Within r2SCAN+U, Fe<sub>12</sub>O<sub>13</sub> [P1] is found to have a mean phonon frequency (Fe) of 204 cm-1 and a mean phonon frequency (O) of 389 cm-1.